Simulation summary

With PET-OMAD-S (machine-learned potential), we obtain for LaAg6Si2 (space group P4/mmm) a second-order elastic constant C44 of 50.11 GPa, a polycrystalline Poisson's ratio ν (Hill average) of 0.350, a polycrystalline longitudinal sound velocity of 4.103 km s⁻¹, a polycrystalline shear wave velocity of 1.973 km s⁻¹ and a Θ_D (elastic) of 251.9 K.

Calculations on GdNiMg4Ge2 (space group R-3m) with MACE-MPA-0 (machine-learned potential) yield a second-order elastic constant C44 of 24.70 GPa, a polycrystalline Poisson's ratio ν (Hill average) of 0.302, a polycrystalline longitudinal sound velocity of 4.452 km s⁻¹, a polycrystalline shear wave velocity of 2.372 km s⁻¹ and a Θ_D (elastic) of 280.8 K.

With PET-OMat-S (machine-learned potential), we obtain for Mn4FePtNi4 (space group P4mm) (remark: doubtful: it relaxed to a cell whose proportions differ from the given one's by over 8%) a second-order elastic constant C44 of 103.8 GPa and a polycrystalline Poisson's ratio ν (Hill average) of 0.384.

With MACE-MPA-0 (machine-learned potential), we obtain for RbIrAsO6 (space group P312) a second-order elastic constant C44 of 8.93 GPa, a polycrystalline Poisson's ratio ν (Hill average) of 0.348, a polycrystalline longitudinal sound velocity of 3.525 km s⁻¹, a polycrystalline shear wave velocity of 1.700 km s⁻¹ and a Θ_D (elastic) of 224.9 K.

Calculations on ZrIrGa5 (space group P4/mmm) with MACE-MPA-0 (machine-learned potential) yield a second-order elastic constant C44 of 57.11 GPa, a polycrystalline Poisson's ratio ν (Hill average) of 0.322, a polycrystalline longitudinal sound velocity of 4.581 km s⁻¹, a polycrystalline shear wave velocity of 2.350 km s⁻¹ and a Θ_D (elastic) of 302.9 K.

Calculations on ordered Sn0.5Ge0.25Si0.25 (space group P-6m2) with PET-OMAD-S (machine-learned potential) yield a second-order elastic constant C44 of 22.57 GPa, a polycrystalline Poisson's ratio ν (Hill average) of 0.284, a theoretical Vickers hardness (H_v, empirical model) of 4.025 GPa, a polycrystalline longitudinal sound velocity of 4.176 km s⁻¹, a polycrystalline shear wave velocity of 2.292 km s⁻¹ and a Θ_D (elastic) of 251.5 K.

With PET-OMAD-S (machine-learned potential), we obtain for NbRu5Al4 (space group P4/mmm) a second-order elastic constant C44 of 107.7 GPa, a polycrystalline Poisson's ratio ν (Hill average) of 0.281, a polycrystalline longitudinal sound velocity of 6.417 km s⁻¹, a polycrystalline shear wave velocity of 3.542 km s⁻¹ and a Θ_D (elastic) of 491.4 K.

With MACE-MPA-0 (machine-learned potential), we obtain for NbV4Rh5 (space group P4/mmm) a second-order elastic constant C44 of 93.58 GPa, a polycrystalline Poisson's ratio ν (Hill average) of 0.319, a polycrystalline longitudinal sound velocity of 5.962 km s⁻¹, a polycrystalline shear wave velocity of 3.073 km s⁻¹ and a Θ_D (elastic) of 423.3 K.